Calculated properties

Task: estimate the r2SCAN meta-GGA result for trigonal BaCaLi2Zn2 in P-3m1.
Answer: computed energy band gap 0.0 eV

Task: estimate the HSE06 hybrid DFT result for tetragonal Li2GaBO4 in I-4.
Answer: computed energy band gap 6.6 eV

Q: What does HSE06 hybrid DFT give for RuPt2Au in P4/mmm?
A: The computed energy band gap is 0.0 eV.

Task: estimate the evGW@r²SCAN result for cubic LaAlH6 in Fm-3m.
Answer: computed energy band gap 5.2 eV

Task: estimate the HSE06 hybrid DFT result for orthorhombic KCN in Pmmn.
Answer: computed energy band gap 7.0 eV

Task: estimate the HSE06 hybrid DFT result for PdSi2P3 in Imm2.
Answer: computed energy band gap 0.0 eV

Q: What does HSE06 hybrid DFT give for Ni2SiO4 spinel (+3% biaxial strain in the (111) plane)?
A: The computed energy band gap is 4.3 eV.

Task: estimate the HISS result for AgCuAl2S2Te2 in C2.
Answer: computed energy band gap 2.3 eV

Task: estimate the r2SCAN meta-GGA result for cubic CoAl2 in Fm-3m.
Answer: computed energy band gap 0.0 eV

Task: estimate the DD-r²SCANH result for tetragonal AgCd2InS4 in I-42m.
Answer: computed energy band gap 2.1 eV

Q: What does SOGGA give for trigonal AuGeAs in P3m1?
A: The computed energy band gap is 0.0 eV.

Task: estimate the rSCAN result for trigonal Rb2LiIrBr6 in P-3m1.
Answer: computed energy band gap 2.0 eV

Q: What does DFT-LDA give for rhombohedral BeHgZn2S4 in R3m (+1.5% uniaxial strain along [1-100])?
A: The computed energy band gap is 0.8 eV.

Task: estimate the r²SCAN-L result for Pt2CuAs in Fm-3m.
Answer: computed energy band gap 0.0 eV

Task: estimate the HISS+SOC result for monoclinic SrPb5Te6 in C2/m (on the lattice of SrSn5Te6).
Answer: computed energy band gap 0.6 eV

Task: estimate the HSE06 hybrid DFT result for SnGe3 in R-3m (+2% uniaxial strain along [11-20]).
Answer: computed energy band gap 0.0 eV

Q: What does mBJ give for trigonal Sc2InGaO6 in P-3m1 (-2% uniaxial strain along [0001])?
A: The computed energy band gap is 4.2 eV.

Q: What does r²SCAN0 give for InBiO4 in P2/c (on the lattice of YBiO4)?
A: The computed energy band gap is 1.8 eV.

Measurements on unstrained TaGe2 (C40, P6222) find a band gap of 0 eV (a metal, no gap).
Task: estimate the HSEsol result for CrSi2-type TaGe2 (+0.75% shear strain between [0001] and [1-100]).
Answer: computed energy band gap 0.0 eV

Task: estimate the HSE06 hybrid DFT result for trigonal Rh2CuAl2 in P3m1.
Answer: computed energy band gap 0.0 eV

Q: What does vdW-DF3-opt2 give for trigonal HfPt2Se5Te in P3m1?
A: The computed energy band gap is 0.0 eV.

Q: What does HSE06 hybrid DFT give for tetragonal ZrAuAg2 in I4/mmm?
A: The computed energy band gap is 0.0 eV.

Task: estimate the HSE06 hybrid DFT result for rhombohedral NaScPb2O6 in R3 (-0.5% biaxial strain in the (10-10) plane).
Answer: computed energy band gap 2.0 eV

When CeCoSi3 (BaNiSn3 type, I4mm) is measured, the band gap is 0 eV (a metal, no gap).
Q: What does DFT-LDA give for orthorhombic CeCoSi3 in Fmm2?
A: The computed energy band gap is 0.0 eV.

Task: estimate the TASK result for tetragonal Cd2SiGeN4 in I-4.
Answer: computed energy band gap 2.3 eV

Q: What does HISS+SOC give for orthorhombic Rh2CdHg3 in Cmmm (+3% uniaxial strain along [010])?
A: The computed energy band gap is 0.0 eV.

Task: estimate the HSE06 hybrid DFT result for SrCaPt3Zn in R3m (at 20 GPa).
Answer: computed energy band gap 0.0 eV

Q: What does HSE06 hybrid DFT give for tetragonal Mg2AgAlTe4 in I-42m?
A: The computed energy band gap is 2.6 eV.

Task: estimate the DFT-LDA result for orthorhombic TaVIr2O8 in Immm.
Answer: computed energy band gap 0.0 eV

Q: What does LAK give for rhombohedral In2Al3N4Sb in R3m?
A: The computed energy band gap is 0.0 eV.

Q: What does r2SCAN meta-GGA give for ScZrIr2 in P4/mmm?
A: The computed energy band gap is 0.0 eV.

Q: What does HSE06 hybrid DFT give for Ga3AlN3P in R3m (+1% biaxial strain in the (0001) plane)?
A: The computed energy band gap is 1.0 eV.